[DFT-r2SCAN] Ba2IrO4 [I4/mmm], dilute Ag solute (remark: it replaces Ir; with a chemical potential of -0.37 eV for the replaced atom): dissolution energy from the elemental solute = 0.85 eV
[DFT-r2SCAN] W3Fe3N [Fd-3m], dilute Si solute (remark: it replaces Fe; with a chemical potential of 0.0 eV for the replaced atom): dissolution energy from the elemental solute = -1.57 eV
[DFT-r2SCAN] NiPt₃ [P4/mmm], dilute limit of Zn doping (remark: it replaces Ni; with a chemical potential of -0.31 eV for the replaced atom): dissolution energy from the elemental solute = -1.13 eV
[DFT-r2SCAN] ScZrN₂ [P4/mmm], dilute limit of Ga doping (remark: it replaces Sc; with a chemical potential of -3.49 eV for the replaced atom): dissolution energy from the elemental solute = 1.64 eV
[DFT-r2SCAN] Er₂Ni₂Al [Immm], dilute limit of V doping (remark: it replaces Al; with a chemical potential of -1.07 eV for the replaced atom): dissolution energy from the elemental solute = 0.68 eV
[r2SCAN+rVV10] Bi3Te2S [P-3m1], dilute Mn solute (remark: it replaces Bi; with a chemical potential of 0.0 eV for the replaced atom): dissolution energy from the elemental solute = -0.84 eV
[DFT-r2SCAN] TmMn₁₂ [I-4m2], dilute limit of Ge doping (remark: it replaces Mn; with a chemical potential of 0.0 eV for the replaced atom): dissolution energy from the elemental solute = -0.60 eV
[DFT-r2SCAN] τ-Ta₂Ni₂₁B₆, dilute limit of Cu doping (remark: it replaces Ni; with a chemical potential of -0.09 eV for the replaced atom): dissolution energy from the elemental solute = -0.02 eV
[DFT-r2SCAN] δ-dinickel silicide, dilute limit of Co doping (remark: it replaces Ni; with a chemical potential of -0.64 eV for the replaced atom): dissolution energy from the elemental solute = -0.36 eV
[DFT-r2SCAN] Cr₃C [Pnma], dilute O-on-C substitution (remark: with a chemical potential of -0.01 eV for the replaced atom): dissolution energy from the elemental solute = -0.61 eV
[DFT-r2SCAN] YCu2 [Imma], dilute Sn solute (remark: it replaces Cu; with a chemical potential of -0.25 eV for the replaced atom): dissolution energy from the elemental solute = -0.86 eV
[DFT-r2SCAN] Ti₃Rh₂In₃ [P-62m], dilute limit of Cu doping (remark: it replaces Rh; with a chemical potential of -1.35 eV for the replaced atom): dissolution energy from the elemental solute = 0.13 eV
[DFT-r2SCAN] α-Zr₅Si₄, dilute limit of Ga doping (remark: it replaces Si; with a chemical potential of -1.24 eV for the replaced atom): dissolution energy from the elemental solute = -0.59 eV
[DFT-r2SCAN] FePd₂ [I4/mmm], dilute limit of Mn doping (remark: it replaces Fe; with a chemical potential of -0.19 eV for the replaced atom): dissolution energy from the elemental solute = -0.77 eV
[DFT-r2SCAN] TaNiB2 [Pnma], dilute N solute on B's site (remark: with a chemical potential of -0.69 eV for the replaced atom): dissolution energy from the elemental solute = 1.90 eV
[DFT-r2SCAN] rock-salt niobium nitride, dilute limit of Sn doping (remark: it replaces Nb; with a chemical potential of -0.69 eV for the replaced atom): dissolution energy from the elemental solute = 3.30 eV
[DFT-r2SCAN] C54-titanium disilicide, dilute limit of Zr doping (remark: it replaces Ti; with a chemical potential of -1.59 eV for the replaced atom): dissolution energy from the elemental solute = -1.22 eV
[DFT-r2SCAN] HfMn₆Sn₆ [P6/mmm], dilute limit of Nb doping (remark: it replaces Mn; with a chemical potential of -0.1 eV for the replaced atom): dissolution energy from the elemental solute = -0.23 eV
[DFT-r2SCAN] AlB2-type manganese diboride [P6/mmm], dilute limit of Au doping (remark: it replaces B; with a chemical potential of -0.08 eV for the replaced atom): dissolution energy from the elemental solute = 4.75 eV
[DFT-r2SCAN] CaPd₂P₂ [I4/mmm], dilute limit of Si doping (remark: it replaces P; with a chemical potential of -0.46 eV for the replaced atom): dissolution energy from the elemental solute = -0.39 eV
[DFT-r2SCAN] Ni₃Cu [Pm-3m], dilute limit of Te doping (remark: it replaces Cu; with a chemical potential of 0.0 eV for the replaced atom): dissolution energy from the elemental solute = 0.33 eV
[DFT-r2SCAN] Sc₅Ge₄ [Pnma], dilute limit of As doping (remark: it replaces Ge; with a chemical potential of -0.87 eV for the replaced atom): dissolution energy from the elemental solute = -2.23 eV
[DFT-r2SCAN] YAg₂Si₂ [I4/mmm], dilute limit of Mn doping (remark: it replaces Ag; with a chemical potential of -0.08 eV for the replaced atom): dissolution energy from the elemental solute = -0.39 eV
[r2SCAN+rVV10] NiAs-type scandium monotelluride, dilute limit of Cr doping (remark: it replaces Sc; with a chemical potential of -0.45 eV for the replaced atom): dissolution energy from the elemental solute = 1.36 eV